Simulation summary

[WC] Al6 Ni1 Rh3 (space group P3m1): density of states within about 0.2 eV of the Fermi energy = 0.504 states/eV per atom
[HSE06] ordered Ba0.5Sr0.25Ca0.25 (space group F-43m), neutral antisite Ba on the Sr sublattice, 32-atom supercell: density of states within about 0.4 eV of the Fermi energy = 1.225 states/eV per atom
[r2SCAN] SrZrPt2 (space group P4/mmm), (110) surface, 4.8 Å film: surface energy = 0.92 J/m²
[HSE06] Al1 La1 O6 W1 (space group P312), (11-20) facet, film thickness 5.1 Å: average distance from each atom to its closest neighbor = 1.844 Å, extent of the slab's atomic coordinates along the surface normal = 6.370 Å, closest atom–atom distance = 1.692 Å
[DD-PBE0] α-PbO2-type GeO2, Se-on-O substitution, sublattice concentration 1/16: theoretical largest energy gap near the Fermi level = 2.481 eV, theoretical energy separation between the highest filled and lowest empty states = 2.481 eV [experiment: undoped GeO2 (rutile, P42/mnm): band gap 4.68 eV]
[PET-OMat-S+D3(BJ) (machine-learned potential)] ordered In0.75Ga0.25Se (space group P3m1), Zn-on-Ga substitution, sublattice concentration 1/4: substitutional energy = 0.34 eV
[LDA] B4 Ni1 Y1 (space group I4/mmm) (remark: doubtful: it includes the strain energy of another functional's geometry): enthalpy of formation = -0.62 eV per atom
[BLYP] ZrNi2Sb (space group P63/mmc), Al substituting for Ni, 1 in 16: density of states within about 0.4 eV of the Fermi energy = 0.501 states/eV per atom